We ran r²SCAN+rVV10 on a (10-1) slab of Zr3Te4 (C2/m) (outermost layer Te, subsurface Zr and, on the other side, outermost layer Zr, subsurface Te and Te) and found that its average surface energy of the two slab faces is 0.84 J/m² and its average tensile surface stress (τ11 + τ22)/2 is 0.1 N/m.
When a (100) slab of Co20Mn3B6 (Fm-3m) (outermost layer B, subsurface 2 Mn and, on the other side, outermost layer 4 Co, subsurface 4 Co and MnCo4B4) is calculated with DFT (r2SCAN), the average surface energy of the two slab faces is 2.62 J/m² and the average tensile surface stress (τ11 + τ22)/2 is 1.2 N/m.
When a (110) slab of antiperovskite AlCe3N (Pm-3m) (outermost layer CeAlN, subsurface 2 Ce and, on the other side, outermost layer 2 Ce, subsurface CeAlN) is calculated with DFT (r2SCAN), the average surface energy of the two slab faces is 1.27 J/m² and the average tensile surface stress (τ11 + τ22)/2 is 1.3 N/m.
We ran DFT (r2SCAN) on the (100) surface of CaCuO2 (P4/mmm) (ending in CaO over CuO and, on the other side, ending in CuO over CaO) and found that its average surface energy of the two slab faces is 1.33 J/m² and its average tensile surface stress (τ11 + τ22)/2 is 2.8 N/m.
We ran DFT (r2SCAN) on the (100) surface of Sr3Ir4Sn4 (I-43m) (ending in 2 Ir over 2 Sn and, on the other side, ending in 3 Sr over 2 Ir) and found that its average surface energy of the two slab faces is 1.28 J/m² and its average tensile surface stress (τ11 + τ22)/2 is 0.1 N/m.
When a (001) slab of Bi2Pd2Sr (P21/m) (outermost layer a half-occupied layer of Sr, subsurface Bi and, on the other side, outermost layer a half-occupied layer of Sr, subsurface Pd) is calculated with r²SCAN+rVV10, the average surface energy of the two slab faces is 1.05 J/m² and the average tensile surface stress (τ11 + τ22)/2 is -0.3 N/m.
We ran DFT (r2SCAN) on a (001) slab of Pt2LaSb2 (P21/m) (outermost layer La, subsurface Sb and, on the other side, outermost layer Pt, subsurface 2 Sb) and found that its average surface energy of the two slab faces is 0.98 J/m² and its average tensile surface stress (τ11 + τ22)/2 is -0.2 N/m.
We ran DFT (r2SCAN) on a (001) slab of CoSi2 (Cmce) (outermost layer a half-occupied layer of Si, subsurface Si) and found that its average surface energy of the two slab faces is 2.34 J/m² and its average tensile surface stress (τ11 + τ22)/2 is 0.6 N/m.
We ran DFT (r2SCAN) on a (001) slab of ThCr2Si2-type Ni2PrAs2 (I4/mmm) (outermost layer Pr, subsurface As and, on the other side, outermost layer As, subsurface 2 Ni) and found that its average surface energy of the two slab faces is 1.12 J/m² and its average tensile surface stress (τ11 + τ22)/2 is 0.7 N/m.
We ran DFT (r2SCAN) on the (02-21) surface of CaNi12B6 (R-3m) (ending in Ca over Ni2B and, on the other side, ending in Ni2B over 2 Ni) and found that its average surface energy of the two slab faces is 2.09 J/m² and its average tensile surface stress (τ11 + τ22)/2 is 2.0 N/m.
When a (101) slab of AgHf (P4/nmm) (outermost layer Hf, subsurface Hf and, on the other side, outermost layer Ag, subsurface Ag) is calculated with DFT (r2SCAN), the average surface energy of the two slab faces is 1.88 J/m² and the average tensile surface stress (τ11 + τ22)/2 is 2.1 N/m.
When a (100) slab of Bi6LaCa (P4/mmm) (outermost layer 4 Bi, subsurface CaLaBi2 and, on the other side, outermost layer CaLaBi2, subsurface 4 Bi) is calculated with r²SCAN+rVV10, the average surface energy of the two slab faces is 0.62 J/m² and the average tensile surface stress (τ11 + τ22)/2 is 1.3 N/m.
We ran DFT (r2SCAN) on a (110) slab of InTi3N (Cmmm) (outermost layer Ti, subsurface Ti and InN and, on the other side, outermost layer Ti, subsurface InN) and found that its average surface energy of the two slab faces is 1.75 J/m² and its average tensile surface stress (τ11 + τ22)/2 is 1.4 N/m.
When the (100) surface of LaV2Al20 (Fd-3m) (ending in 4 Al over Al and, on the other side, ending in 2 Al over LaAl4) is calculated with DFT (r2SCAN), the average surface energy of the two slab faces is 1.20 J/m² and the average tensile surface stress (τ11 + τ22)/2 is 2.4 N/m.
We ran r²SCAN+rVV10 on a (40-1) slab of TiZr2Te6 (C2/m) (outermost layer Te, subsurface Te, Ti, Te and Zr and, on the other side, outermost layer Te, subsurface Te, Zr, Te and Zr) and found that its average surface energy of the two slab faces is 0.37 J/m² and its average tensile surface stress (τ11 + τ22)/2 is 0.1 N/m.
We ran DFT (r2SCAN) on a (001) slab of Nb3B2 (P4/mbm) (outermost layer NbB2, subsurface 2 Nb and, on the other side, outermost layer 2 Nb, subsurface NbB2) and found that its average surface energy of the two slab faces is 3.49 J/m² and its average tensile surface stress (τ11 + τ22)/2 is 4.3 N/m.
When a (110) slab of Sn3MnBa4O12 (Im-3m) (outermost layer a half-occupied layer of O, subsurface Ba2MnSnO2 and, on the other side, outermost layer a half-occupied layer of O, subsurface Ba2Sn2O2) is calculated with r²SCAN+U, the average surface energy of the two slab faces is 1.40 J/m², the occupied surface-state energy relative to the VBM is 0.43 eV and the average tensile surface stress (τ11 + τ22)/2 is 0.0 N/m.
When a (100) slab of GaMnIr2 (Fm-3m) (outermost layer 2 Ir, subsurface MnGa and, on the other side, outermost layer MnGa, subsurface 2 Ir) is calculated with DFT (r2SCAN), the average surface energy of the two slab faces is 2.59 J/m² and the average tensile surface stress (τ11 + τ22)/2 is 2.2 N/m.
When a (001) slab of PtFe2Ti (P4/mmm) (outermost layer TiPt, subsurface 2 Fe and, on the other side, outermost layer 2 Fe, subsurface TiPt) is calculated with DFT (r2SCAN), the average surface energy of the two slab faces is 2.37 J/m² and the average tensile surface stress (τ11 + τ22)/2 is 3.1 N/m.
We ran r²SCAN+rVV10 on the (013) surface of NbIrS4 (Pmn21) (ending in S over S, NbS (out of Nb2S), half a plane of S, S, IrS (out of IrS2), Nb, S and Ir2S2 and, on the other side, ending in S over S (out of IrS2), half a plane of S, Nb (out of Nb2S), S, IrS, NbS and S) and found that its average surface energy of the two slab faces is 0.34 J/m² and its average tensile surface stress (τ11 + τ22)/2 is 0.4 N/m.
We ran DFT (r2SCAN) on a (101) slab of Au2YSi2 (I4/mmm) (outermost layer Y, subsurface Au and, on the other side, outermost layer Au, subsurface Si) and found that its average surface energy of the two slab faces is 1.15 J/m² and its average tensile surface stress (τ11 + τ22)/2 is 1.3 N/m.
We ran DFT (r2SCAN) on a (100) slab of Al7AuSr2 (P4mm) (outermost layer SrAuAl3, subsurface SrAl4 and, on the other side, outermost layer SrAl4, subsurface SrAuAl3) and found that its average surface energy of the two slab faces is 0.98 J/m² and its average tensile surface stress (τ11 + τ22)/2 is 1.5 N/m.
When a (001) slab of Zn2Ru2SrB (P4/mmm) (outermost layer Sr, subsurface Zn and, on the other side, outermost layer Zn, subsurface Ru2B) is calculated with DFT (r2SCAN), the average surface energy of the two slab faces is 1.11 J/m² and the average tensile surface stress (τ11 + τ22)/2 is 0.8 N/m.
We ran DFT (r2SCAN) on a (011) slab of FeMnSc (Imma) (outermost layer Fe, subsurface Sc and, on the other side, outermost layer Sc, subsurface Mn2Fe) and found that its average surface energy of the two slab faces is 1.93 J/m² and its average tensile surface stress (τ11 + τ22)/2 is 0.7 N/m.